We ran BEEF-vdW on rescaled rev-vdW-DF2 geometries on one H-for-Si substitution 1.5 Å deep in IrSi(011) with Si termination (axes b < a < c, H sits at the side of the vacancy, whose formation is included) (remark: the same calculation in rev-vdW-DF2 missed its lab check on pure metals) and found that its H-for-Si substitution energy vs. ½ H2(g) and bulk Si is 2.57 eV.

We ran DFT-HSE06 on a Ge dangling bond (backed by two O and one Ge) with B in place of the Ge near the interface of GeO2 on Ge(001) (model 2) (1.2 Å into the amorphous GeO2 from interface 1) (remark: one site in one model; this method missed its lab check) and found that its isotropic 73Ge hyperfine splitting constant of the atom bearing the most spin density, in the +1 charge state is -141.2 MHz.

We ran DFT-PBEsol on the band of the Si-O stretch of OH bonded to Si (mixed with the motion of the slab's own bonds; bend of OH bonded to Si; the higher in wavenumber of 2 such; 6 modes per cell) at the reacting site before the step O-MoOCl3* + NH3 → O-MoOCl2(NH2)* + HCl (earlier: MoOCl4 binds at O-H and loses Cl as HCl) on hydroxylated α-cristobalite SiO2(101) (single silanols, 4.9 OH/nm²) (1.6 nm² cell) (remark: such values missed their lab check in r2SCAN+rVV10) and found that its intensity-weighted harmonic frequency ΣI_iω_i/ΣI_i is 957 1/cm.

When vacancy-mediated magnesium diffusion in trigonal ditantalum nitride (Ta2N) [No. 162] (on Ta's site, paired with a vacancy of Ta) is calculated with DFT-r2SCAN, the QTAIM (Bader) net atomic charge of Mg at the saddle point is 1.65 e, the transition-state magnesium magnetic moment is 0 μ_B, the defect relaxation volume in the saddle-point configuration is -0.6 Å^3 and the shortest Mg-N interatomic distance at the saddle point is 2.19 Å.

When cyclic C(CH2)CHCHCHCH adsorbed on the Rh(100) surface is calculated with optB88-vdW//rev-vdW-DF2 (remark: the same calculation in rev-vdW-DF2 missed its lab check on binding energies), the harmonic ΔG_ads at 200 °C, 10 Pa is -2.51 eV, the harmonic ΔG_ads at 300 °C, 10 Pa is -2.22 eV and the harmonic ΔG_ads at 400 °C, 10 Pa is -1.94 eV.

When interstitial C in monoclinic ZrO2 [P21/c] (net spin 1 μB at charge +3 and 0 μB at charge +2, in a metastable form at charge +3) is calculated with HISS (remark: one charge is never the lowest (negative U); such barriers missed their lab check, and real ones can be far lower), the classical thermal barrier for electron capture from the 1D configuration-coordinate model, starting charge state +3 is 1.21 eV and the non-radiative electron-capture barrier by Marcus theory, starting from charge state +3 is 1.44 eV.

We ran ωB97M-V//ωB97X-D3(BJ) on gaseous Rh(CH3S)F5 (remark: spin-contaminated; a ground state's spin is unsure; a species has a lower, rearranged form) and found that its energy of the quartet relative to the doublet is 1.8 kJ/mol.

We ran r2SCAN+rVV10 on a shorted metal-ferroelectric-metal structure of Pca2_1 Hf0.5Zr0.5O2(001) with O-terminated RuO2(100) as top and bottom electrodes (8 cation planes thick, ordered alloy, rutile RuO2 strained to fit the film, abrupt single-domain model, polarization counted from cubic fluorite, with 1/2 H added for each outermost cation at its top interface) (remark: not checked against measurements; an electrode reconstructed; an energy is sensitive to spin) and found that its up-polarity energy with respect to down polarity is 0.35 J/m2.